First-principles data

Task: estimate the LDA result for GeSi3C3Sn in R3m.
Answer: E_form 0.38 eV/atom

Task: estimate the HSE06 result for LaAg2ZnIn in Cmcm.
Answer: volume 23.2 Å3/atom

Q: What does PBEsol give for ZrGaCd2 in I4/mmm?
A: The c13 is 66.93 GPa, the c33 is 103.5 GPa, the c44 is 31.09 GPa and the Hill-averaged Poisson ratio is 0.372.

Q: What does PBEsol give for CsCu2VS4 in Ama2?
A: The E_form is -0.89 eV/atom.